r2SCAN+rVV10 shifted to the HSE06 gap predicts that tetragonal La₂Hf₂O₅Te₂ (I4/mmm, #139) has a static index of refraction (electronic only) of 2.48, a high-frequency dielectric constant of 6.16, an index of refraction n for 589 nm light of 2.75, an optical anisotropy Δn in the long-wavelength limit of 0.054, a Δn(589 nm) of 0.191 and a photon energy at which the direct absorption coefficient reaches 1 μm⁻¹ of 2.20 eV. r²SCAN predicts that monoclinic CuMgF₅ (P2₁/c, #14) has an E_hull of 61 meV per atom, a cohesion energy of 3.96 eV per atom and a density ρ of 3.81 g/cm³. r2SCAN+rVV10 gives cubic K₃PoF (Pm3̄m, #221) a Pugh ratio (K/G) of 1.45, a P-wave velocity V_P of 3.38 km s⁻¹, a transverse sound velocity of 2.02 km s⁻¹, a Debye-averaged speed of sound of 2.24 km s⁻¹, a Debye temp. of 216 K and a κ_ph,min of 0.43 W m-1 K-1. r2SCAN+rVV10 shifted to the HSE06 gap predicts that monoclinic Na₂MnThSe₄ (P2/m, #10) has a refractive index n for 589 nm light polarised almost normal to the a–b plane of 2.47, a refractive index along the b axis at 589 nm of 2.68 and a n (λ = 589 nm, E at 3° to a) of 2.71.